rev-vdW-DF2 run on reaction TaH2(NH2)Cp2* → TaH2Cp2* + NH2* on N-terminated ε-TaN(10-11) (remark: the barrier may be too low, as DFT didn't follow the whole path) finished: Ta-N distance in the transition state (breaking bond) = 3.51 Å, magnitude of the transition state's imaginary frequency (rigid slab) = 77 cm-1, net Bader charge on the adsorbate in the transition state = -0.80 e, zero-point correction to the forward barrier = -0.08 eV